{"compound": "PdSbAs", "space_group": "Pmn2_1", "method": "LDA", "average volume per atom [Å³/atom]": 20.5}
{"compound": "Ag3FrS2", "space_group": "P-3m1", "method": "r2SCAN+SOC", "hole effective mass (harmonic mean over directions) [m_e]": 0.637}